Computed values

Calculations on the (100) surface of Ba3Pd7In2 in C2/m (14.0 Å film) with AM05 (remark: doubtful: it includes the strain energy of another functional's geometry) yield a surface formation energy of 0.96 J m-2. With HISS, we obtain for a Ta3W5(1 1 0) slab in P4/mmm, No. 123 (4.5 Å thin film) (remark: doubtful: it includes the strain energy of another functional's geometry) a surface formation energy of 3.65 J m-2. With PBEsol, we obtain for the (001) surface of LaNiAu2 in Cmcm (3.7 Å film) a calculated VBM–CBM gap of 0.00 eV. Calculations on the Te_Bi defect in AuBiCs2 in Cmcm, No. 63 (substituted fraction x = 1/8) with r2SCAN+rVV10 yield a ΔE_sub of -0.42 eV. Calculations on the neutral P_i defect in AlIn2P3 in C222, No. 21 (24-atom cell, μ_i = μ_i(pure element)) with optB88-vdW (remark: doubtful: it includes the strain energy of another functional's geometry) yield a ΔE_f of 3.50 eV. With r²SCAN, we obtain for La substituting for Ba in Ba4Fe3PbO12 in Im-3m (1 in 8) a unit-cell parameter a of 8.045 angstrom, an average distance from the impurity site to the 12 nearest atoms of 2.744 angstrom and a relative variation of the volume per atom of -0.369 %. Calculations on ZrNi5Al4 in P4/mmm with PET-OMat-S (machine-learned potential) (remark: without LO-TO splitting) yield a maximum zone-center phonon frequency (no LO-TO splitting) of 350 1/cm. Calculations on a GaMg2(10-10) slab in P-62m, No. 189 (9.4 Å thin film) with vdW-DF2 yield a calculated VBM–CBM gap of 0.00 eV. Calculations on I substituting for Te (site 1 of 2) in La8GeP3Te4 in R-3m (1 in 8) with PBEsol yield a ΔE_sub of 0.39 eV. With LDA, we obtain for Lu4S5O3 in Cm a directional harmonic mean hole mass ⟨1/m_h*⟩⁻¹ of 1.015 m_0. Calculations on Hf3S8Ti in R-3m, No. 166 with r²SCAN yield a directional harmonic mean hole mass ⟨1/m_h*⟩⁻¹ of 0.385 m_0, a polycrystalline shear modulus in the Voigt-Reuss-Hill approximation of 34.09 GPa, a polycrystalline Young's modulus (Hill) of 83.47 GPa, a formation energy referenced to the Fd-3m phases of TiS2 and HfS2 of 8.001 meV per atom, a Poisson's ratio (Hill) of 0.224 and a polycrystalline P-wave velocity of 4.277 km/s. With r²SCAN, we obtain for the Sc_Ta defect in CGaTa2 MAX phase in P6_3/mmc, No. 194 (substituted fraction x = 1/16) a unit-cell parameter a of 3.112 angstrom, a cell length c of 13.59 angstrom, an average distance from the impurity site to the 3 nearest atoms of 2.245 angstrom and a relative variation of the volume per atom of 0.587 %. Calculations on AlIn4N6Sc in C2, No. 5 with HSE06 yield a calculated widest gap in the density of states around E_F of 2.085 eV and a calculated electronic gap between occupied and empty levels of 2.085 eV. With OFR2, we obtain for a neutral Ge interstitial in Sn3GeO8 in Cm (36-atom cell) (remark: doubtful: the moment doesn't fit the electron count, so bands are partly filled on this k-mesh) a net spin magnetic moment per cell of 0.741 μ_B and a highest spin magnetic moment among all atomic sites of 0.285 μ_B. Calculations on an Al3Si2Y2(1 0 0) slab in C2/m, No. 12 (9.9 Å thin film) with PBEsol yield a surface formation energy of 1.40 J m-2. Calculations on the neutral Vac_Ba defect in Ba2MnO6Re in I4/mmm, No. 139 (30-atom cell, μ_i = μ_i(pure element)) with HSE06 (remark: doubtful: it includes the strain energy of another functional's geometry) yield a ΔE_f of 4.75 eV. Calculations on a neutral H interstitial in Cs3SO4F in P-43m (36-atom cell) with PBEsol yield a net spin magnetic moment per cell of 1 μ_B. With r²SCAN, we obtain for a CoMgO3(0001) slab in R-3, No. 148 (13.5 Å thin film) a net spin moment of 0.20 μB per atom. With r2SCAN+rVV10, we obtain for the Co_Fe defect (13-fold site) in Fe2Si in P-62m, No. 189 (substituted fraction x = 1/18) an electronic density of states near the Fermi level (within about 0.4 eV) of 0.484 states/eV per atom, a spin polarization P close to the Fermi level of -63.67 %, a net spin magnetic moment per cell of 37.45 μ_B and a highest spin magnetic moment among all atomic sites of 2.594 μ_B. Calculations on V3Pd6CuAg2 in Cmmm with LDA (VWN) yield an electronic density of states near the Fermi level (within about 0.4 eV) of 0.883 states/eV per atom. Calculations on a (11-20)-oriented surface of Gadox (Gd2O2S) (3.8 Å thin film) with PBEsol yield an ionization potential (IP) of 4.81 eV. With BLYP, we obtain for CaNiSb2 in P4/nmm, No. 129 an electronic density of states near the Fermi level (within about 0.4 eV) of 0.572 states/eV per atom. Calculations on the neutral Sn_Si defect (site 9 of 10) in Ge3Si10Sn in R3m, No. 160 (42-atom cell, μ_i = μ_i(pure element)) with PBEsol yield a ΔE_f of 0.32 eV. With r²SCAN, we obtain for the (11-20) surface of Ag3Al4 in R-3m (7.4 Å film) (remark: doubtful) an electronic density of states near the Fermi level (within about 0.2 eV) of 0.409 states/eV per atom.